Simulation summary

| Crystal | Space group | Case | Functional | Result |
|---|---|---|---|---|
| scandium titanium nitride ScTi3N4 | Pm-3m | in the ScHf3N4 lattice | PBEsol | density of states N(E) averaged over approximately E_F ± 0.2 eV 0.492 states/eV per atom |
| MgGaPd2 intermetallic | Fm-3m | - | LDA | density of states N(E) averaged over approximately E_F ± 0.2 eV 0.399 states/eV per atom; avg. Fermi velocity v_F 8.595 10⁵ m/s |
| MgTiPt6 | P4/mmm | - | r2SCAN-L | density of states N(E) averaged over approximately E_F ± 0.2 eV 0.677 states/eV per atom |
| ruthenium iridium silicide Ru2IrSi3 | P4/mmm | - | LDA (VWN) | density of states N(E) averaged over approximately E_F ± 0.2 eV 0.501 states/eV per atom |